DFT results

formula  symmetry  case  theory  remark  result
MgLaPtIn3  Pmma  -4.5% biaxial strain in the (001) plane  PBEsol  -  mean atomic volume 21 A^3/atom
Mg4NSb2  No. 139  -  PET-OMat-S (machine-learned potential)  without LO-TO splitting  highest phonon wavenumber at q = 0 (without LO–TO splitting) 458 cm-1
InMn3Pd4  No. 139  at 8 GPa  BEEF-vdW  not the ground state; doubtful: it relaxed to a cell whose proportions differ from the given one's by over 8%  mean atomic volume 15 A^3/atom
Ag2BrI  -  freestanding sheet  MS2  doubtful  E_vac − E_CBM 4.2 eV